| compound | space group | system | theory | remark | result |
|---|---|---|---|---|---|
| an O vacancy in amorphous In-Ga oxide (In:Ga = 1:1) | - | Fermi level at the conduction band minimum, against ½O2 | DFT-HSE06 | a learned potential made the glass; not checked against measurements | standard deviation of the site-dependent formation energy for the charge state q = +2 0.76 eV |
| gaseous triisopropoxoaluminium (Al(OiPr)3) | - | Al atom (bonded to 3 O), isolated molecule | PBEsol ΔSCF on r2SCAN+rVV10 geometries | its lab check passed, but lacked some of these elements; its calibration, in a metal, may not carry over | binding energy E_b of the aluminum 2p3/2 level with respect to the vacuum level on a scale anchored to one measured peak 79.72 eV |
| reaction CH3C(CH)C(CH2)CH3* + O* → CH3C(C)C(CH2)CH3* + OH* on the Ru(0001) surface | - | - | optB88-vdW//rev-vdW-DF2 | the same calculation in rev-vdW-DF2 missed its lab check | ΔE‡ from the separately adsorbed reactants 1.48 eV |
| elementary step CH2NCH* + * → CHNCH* + H* on tetragonal MoSi2(112) with Si termination | - | - | harmonic transition-state theory on RPBE//rev-vdW-DF2 | the surface itself rearranges; the barrier may be too low, as DFT didn't follow the whole path | log10 k_fwd (s⁻¹) at 200 °C -2.0; log10 k_fwd (s⁻¹) at 300 °C 0.7; log10 k_fwd (s⁻¹) at 400 °C 2.5; log10 k_b (s⁻¹ per site, unit coverages) at 300 °C 4.0 |
| amorphous form of InGaZnO4 | - | In atom (bonded to 5 O; 3.29 Å from the defect) at an O vacancy holding one H (charge -1; as H on metal; the missing O was bonded to 1 In, 1 Ga and 1 Zn; nearest metals In at 1.8 Å, Zn at 1.9 Å, Ga at 2.1 Å, In at 2.7 Å and In at 3.5 Å) | DFT-r2SCAN | not checked against measurements; a learned potential made the glass; it may ionize in a larger cell; metals trap two of the electrons, and in HSE06 such forms are almost never as stable as charge +1; without the cell's charged background, about 0.2 eV higher per unit of positive charge; with the core hole its sign may differ | initial-state ΔBE(In 1s) vs. the In mean in the defect-free film 0.20 eV; initial-state In 1s core-level shift (CLS) from the same atom's binding energy in the pristine structure 0.16 eV |
| NbCl5 on fluorinated alpha-Al2O3(0001) with 15.3 bridge-bonded F per nm² | - | associative (non-dissociative) adsorption at 0.73 nm⁻² | rev-vdW-DF2//r2SCAN+rVV10 | not checked against measurements | binding energy to the surface (negative if bound) -0.31 eV |
| Sc/F co-substituted anatase TiO2 with 2 Sc on the Ti sublattice and 2 F on the O sublattice per 8 f.u. | - | energetically most favorable arrangement found, stress-free cell (C2/m) | r2SCAN+rVV10 | not checked against measurements | average Sc bond length 2.069 Å; ECN of Sc 5.9; average Ti bond length 1.929 Å; ECN of Ti 5.6 |
| amorphous SrTiO3 | - | reaction Sr-O + H2O → Sr-OH + H-O of one molecule with one Sr-O bond, at one 2.59 Å bond picked as typical, with the attacked Sr bonded to 7 O, and the leaving O to 1 Ti and 3 Sr at angles of 106°, 110° and 118° to the bond | r2SCAN+rVV10 | a learned potential made the glass; other bonds change too | ZPVE contribution to the reactant-complex energy (w.r.t. the infinitely separated molecule and glass) 0.11 eV |
| gas-phase reaction Ru(C2H5)Cp(CO)2 → Ru(C2H5)(CO)2 + Cp | - | - | a collision-limit estimate on ωB97M(2)//PBE0-D3(BJ) with Lindemann falloff | not checked against measurements; far from the other functionals | lg(k_upper / s⁻¹) at 300 °C, 100 Pa of N2 -17.2 |
| diamond cubic Si | Fd-3m | Mo on Si's site, charge -1, spin 1/2, about D2d symmetry, nucleus: Si with 4 Si at 2.36 Å, 6.67 Å from the atom with the most spin, mean of 8 alike | DFT-HSE06 | - | integrated spin magnetization in the atom's Voronoi volume 0.000 electrons |
| bare Ir(111) | - | surface Ir atom (bonded to 9 Ir, and to N of the adsorbate; 0.1 Å above the adsorbate-free surface's top heavy atom; one of 2 alike) beside reacted SiH(NMe2)3 (split into C6H18N3Si (on Ir) and H (on Ir)), coverage 0.98 per nm² | PBEsol ΔSCF on r2SCAN+rVV10 geometries | its lab check passed, but had no case like this; other products may be lower | Ir 4f7/2 binding energy (referenced to the Fermi level, calibrated to one measured line) 60.68 eV; XPS chemical shift of Ir 4f7/2 from the substrate component -0.13 eV |
| AlMe3 adsorbed on 4H-SiC(0001), with one H on each top Si atom | - | associative (non-dissociative) adsorption at 1.02 nm⁻² | rev-vdW-DF2//r2SCAN+rVV10 | not checked against measurements; counts from the monomer, though the vapour can be largely dimers | binding energy to the surface (negative if bound) -0.36 eV |
| clean Cu(111) | - | C atom (bonded to 3 H and N; one of 4 alike) of intact adsorbed SiMe2(NMe2)2, adsorption density 1.14 nm⁻² | RPBE ΔSCF on r2SCAN+rVV10 geometries | not checked against measurements; the hole is probably overscreened in this small cell | binding-energy shift ΔE_B of the C 1s level from that of C bound to 3 H and N in gaseous (CH3)2Si[N(CH3)2]2 after addition of the adsorbate-free surface's work function φ -0.52 eV |
| α-cristobalite SiO2(101) surface with 4.9 single silanols/nm² | - | etch step (*O)3SiCl + HF(g) → (*O)2SiClF + *OH (HF breaking the Si-O back bond), A_cell = 1.63 nm² | r2SCAN+rVV10 | this method missed its lab check on barriers | activation barrier relative to the adsorbed reactants 1.58 eV; E_TS (relative to separated reactants) 0.92 eV; reverse barrier height 0.40 eV |
| gas-phase formation of MoCl4I and HCl from MoCl5 and HI by protonolysis | - | - | ωB97M-V//ωB97X-D3(BJ) | this method missed its lab check on transition metals' reaction enthalpies | enthalpy change from reactants to products at 298 K -7.5 kJ mol⁻¹; Gibbs free energy of reaction at 100 °C and 1 bar -6.7 kJ mol⁻¹; Gibbs free energy of reaction at 200 °C and 1 bar -6.3 kJ mol⁻¹; Gibbs free energy of reaction at 300 °C and 1 bar -5.8 kJ mol⁻¹; Gibbs free energy of reaction at 400 °C and 1 bar -5.2 kJ mol⁻¹ |
| gas-phase ion-pair formation e⁻ + SnF4(thf) → SnF4⁻ + THF⁺ + e⁻ | - | thf: tetrahydrofuran | PBE0-D3(BJ)//ωB97X-D3(BJ) | not checked against measurements | 0 K thermochemical threshold energy 7.55 eV |
| amorphous oxide with a metal composition of In:Ga:Zn = 10:1:1 | - | O atom (bonded to 3 In; 3.09 Å from the defect) at interstitial H (charge -1; as a hydroxyl; nearest metals In at 2.5 Å, In at 2.6 Å, In at 2.8 Å, In at 2.8 Å and Zn at 3.4 Å) | DFT-r2SCAN | not checked against measurements; a learned potential made the glass; it may ionize in a larger cell; metals trap two of the electrons, and in HSE06 such forms are almost never as stable as charge +1; without the cell's charged background, about 0.2 eV higher per unit of positive charge; with the core hole its sign may differ | initial-state ΔBE(O 1s) vs. the O mean in the defect-free film 0.24 eV; initial-state O 1s core-level shift (CLS) from the same atom's binding energy in the pristine structure 0.23 eV |
| C on As's site in free-standing monolayer arsenene (buckled honeycomb) | - | - | DFT-HSE06 | not checked against measurements | formation energy when neutral (from graphite and solid As) 3.13 eV; formation energy when neutral (with As from the monolayer itself and the rest from the elements) 3.10 eV |
| gas-phase WSF2 fragmenting into WSF and atomic fluorine | - | - | PBE0-D3(BJ)//ωB97X-D3(BJ) | not checked against measurements | bond strength (BDE, 0 K) 5.83 eV |
| amorphous In2O3 | - | In atom (bonded to 5 O; 3.95 Å from the defect) at an O vacancy (charge +2; the missing O was bonded to 4 In; nearest metals In at 2.2 Å, In at 2.4 Å, In at 2.4 Å, In at 2.7 Å and In at 4.0 Å) | LAK on r2SCAN geometries | such values missed their lab check, which had only other elements; a learned potential made the glass; the sign means little, as η is near 1 | ¹¹⁵In NMR quadrupolar coupling parameter C_Q 132 MHz |
| gas-phase oxidative addition MoCp(CO)(NO) + H2 → MoH2Cp(CO)(NO) | - | - | ωB97M-V//ωB97X-D3(BJ) (ωB97X-V for some structures) | - | Eckart tunneling factor at the highest transition state (100 °C, quintet path) 1.1; Eckart tunneling factor at the highest transition state (200 °C, quintet path) 1.1; Eckart tunneling factor at the highest transition state (300 °C, quintet path) 1; Eckart tunneling factor at the highest transition state (400 °C, quintet path) 1 |
| dissociative electron attachment to gas-phase (CF3)2CHOH forming OH⁻ and CF3CHCF3 | - | parent molecule: hexafluoroisopropanol | CCSD(T)//ωB97X-D3(BJ) | not checked against measurements | 0 K thermochemical threshold energy 2.31 eV |
| O-transfer step from adsorbed OSiO to the Rh(111) surface, OSiO* → SiO* + O* | - | - | harmonic transition-state theory on rev-vdW-DF2 | this method missed its lab check on barriers | log10 k_fwd (s⁻¹) at 200 °C 6.7; log10 k_fwd (s⁻¹) at 300 °C 7.8; log10 k_fwd (s⁻¹) at 400 °C 8.6; log10 k_b (s⁻¹ per site, unit coverages) at 300 °C 6.8 |
| cation–anion codoped Pca2₁ ZrO2 (Y on 3.12% of cation sites, F on 1.56% of anion sites) | - | cell relaxed to zero stress, single Zr31YO63F SQS, all units switched together via the tetragonal structure | DFT (LDA) | not checked against measurements | polarization switching barrier 37.6 meV per formula unit; energy of the switched state relative to the initial state, with the dopant sites unchanged 3.2 meV per formula unit; c-axis spontaneous polarization, half the polarization change on switching 54.3 μC cm⁻² |